Calculated properties

Ga-doped polar orthorhombic ZrO2 (Pca2₁) with Ga on 6.25% of cation sites and charge-compensating vacancies on 1.56% of O sites, on a (001) polar-phase template at +2% epitaxial strain, in its own energetically favored orientation, one Zr30Ga2O63 quasirandom configuration / r2SCAN (remark: not checked against measurements) / smallest of the three pseudocubic lattice parameters: 5.007 Å / intermediate-length cell edge in the pseudocubic setting: 5.163 Å / long-axis lattice parameter of the pseudocubic cell: 5.386 Å